Task: estimate the r2SCAN+rVV10 result for Al5Sb3Po3 in Pmm2.
Answer: distance to the next valence band 0.79 eV

Task: estimate the r²SCAN result for Hf2ON2 in I4/mmm.
Answer: distance to the next valence band 1.37 eV

Q: What does r²SCAN give for cubic Hf<sub>4</sub>O<sub>12</sub>Pd<sub>3</sub>Sr in #204?
A: The distance to the next valence band is 0.05 eV.

Q: What does r2SCAN+rVV10 give for cubic Ag<sub>3</sub>HfInTe<sub>4</sub> in #215?
A: The distance to the next valence band is 0.16 eV.